Si: silicon with 2 C, 1 Ge and 1 H added, and 1 Si removed, in charge state −1, structure fd0318
functional: r2SCAN
net change in energy since the start: -1.76 eV